Calculated properties

- an As dangling bond (backed by one Al, one Ga and one In) with O in place of the As near the interface of Al2O3 on As-terminated In0.5Ga0.5As(001), 0.8 Å into the In0.5Ga0.5As from interface 2, the lower As-terminated (001) face of In0.5Ga0.5As against Al2O3: TASK (remark: one site in one model; shallow levels aren't counted) equilibrium charge state with E_F = E_VBM of In0.5Ga0.5As 0.00 e, favored charge state under n-type-limit conditions, E_F = E_C of In0.5Ga0.5As -2 e